compound & experiment & theory & formation enthalpy [eV atom⁻¹] \\
\hline
zircon-type calcium chromate & formation enthalpy = -1379 kJ/mol (298.15 K) & PBEsol & -2.45 \\